Computed values

formula	symmetry	case	functional	net spin on all the C atoms [electrons]	net spin on all the F atoms [electrons]	net spin on all the Si atoms [electrons]
4H-SiC	P63mc	F_i–Vac_Si center, 4H polytype, charge state -1, S = 1, hexagonal Si site, approximately Cs symmetry	r2SCAN on HSE06 geometries	1.85	0.08	0.07